HSE06 hybrid DFT predicts that GaGeTe [R$\bar{3}$m, no. 166] has a formation enthalpy of -0.3 eV/atom.